Simulation summary

triclinic BaAuF5 (barium gold fluoride) [P-1, No. 2] by HSE -> computed lowest direct band-gap energy E_dir 3.593 eV
HgPb3STe3 [R3m] by r²SCAN+rVV10 -> computed lowest direct band-gap energy E_dir 0.990 eV
tetragonal Ag2InAlSe4 (silver indium aluminum selenide) [I-4, No. 82] by PBE0-1/3 -> computed lowest direct band-gap energy E_dir 2.817 eV
rhombohedral As2CaO6Pd [R3, No. 146] by HSE (remark: doubtful: the cell may not be fully relaxed) -> computed lowest direct band-gap energy E_dir 2.472 eV
3R-CuLaO2 by revPBE0 -> computed lowest direct band-gap energy E_dir 4.790 eV
monoclinic S4TeZr [P2/m, No. 10] by DD-RSH-CAM -> computed lowest direct band-gap energy E_dir 1.648 eV
GaS [Pnnm], +1% uniaxial strain along [100] by PBEsol+D3(BJ) -> computed lowest direct band-gap energy E_dir 1.906 eV; vs observed: unstrained GaS (P63/mmc): smallest direct gap = 2.8 eV (298 K, approximate one-photon absorption edge)
tetragonal Al3CuN2S2 [P-4m2, No. 115] by HSE -> computed lowest direct band-gap energy E_dir 2.081 eV
monoclinic ordered In2Se2.5S0.5 [Cm, No. 8] by r²SCANh -> computed lowest direct band-gap energy E_dir 1.528 eV
tetragonal ordered SrS0.5Se0.5 [P4/mmm, No. 123], -0.75% isotropic strain within the (110) plane by r²SCAN -> computed lowest direct band-gap energy E_dir 2.722 eV
rhombohedral Pb3S4SeSn2 [R3m, No. 160], +1.6% isotropic strain within the (0001) plane by HISS -> computed lowest direct band-gap energy E_dir 0.558 eV
CdAlBiSe [R3m] by HSE -> computed lowest direct band-gap energy E_dir 0.356 eV
trigonal La3YS6 (lanthanum yttrium sulfide) [P3m1, No. 156], -1.5% equibiaxial strain in (11-20), other strain components zero by HSE -> computed lowest direct band-gap energy E_dir 3.012 eV
LiCa2PSe [P4/mmm], -1.5% biaxial strain in the (001) plane by evGW0@r²SCAN -> computed lowest direct band-gap energy E_dir 2.804 eV
tetragonal Al3P2Sb [I-4m2, No. 119], +1% [001] uniaxial strain by HSE -> computed lowest direct band-gap energy E_dir 1.855 eV
rhombohedral Cd4S5Te2Zn3 [R3m, No. 160], +1% equibiaxial strain in (0001), other strain components zero by r²SCAN (remark: doubtful: the gap is so narrow that the bands may be crossed or inverted) -> computed lowest direct band-gap energy E_dir 0.080 eV